Simulation summary

Compound, Theory, Remark, "log₁₀ k∞ at 100 °C (singlet PES, k∞ in cm³ molec⁻¹ s⁻¹)", "log₁₀ k∞ at 200 °C (singlet PES, k∞ in cm³ molec⁻¹ s⁻¹)", "log₁₀ k∞ at 300 °C (singlet PES, k∞ in cm³ molec⁻¹ s⁻¹)", "log₁₀ k∞ at 400 °C (singlet PES, k∞ in cm³ molec⁻¹ s⁻¹)"
gas-phase oxidative addition CoCp(CO) + CH4 → CoH(CH3)Cp(CO), transition-state theory with Eckart tunneling on CCSD(T)//ωB97X-D3(BJ), "the same calculation in ωB97M-V missed its lab check on rates; needs a change of spin, so may be far slower; may be far slower at low pressure; its basis overbinds saddles with such heavy atoms, so the barrier is probably too low", -17.1, -16.4, -15.9, -15.5